Calculated properties

With LAK on r2SCAN geometries, we obtain for a Zn atom (bonded to 3 O; to 4 O without the defect; 2.52 Å from the defect) at an O vacancy holding two H (charge +2; as one H on metal and a hydroxyl; the missing O was bonded to 1 In, 1 Ga and 2 Zn; nearest metals Ga at 1.8 Å, In at 2.1 Å, Zn at 2.4 Å, Zn at 2.5 Å and In at 3.5 Å) in amorphous InGaZnO4 (cooled at 270 K/ps) (remark: such values missed their lab check; a learned potential made the glass) a quadrupole coupling C_Q of ⁶⁷Zn of 51.5 MHz.